First-principles data

## NbO (Pm-3m), Gd substituting for Nb, 1 in 12
HSE results
remark: doubtful
substitution energy: 0.05 eV

## Ta2Si (I4/mcm), Ir substituting for Si, 1 in 8
r²SCAN+SOC results
substitution energy: 0.34 eV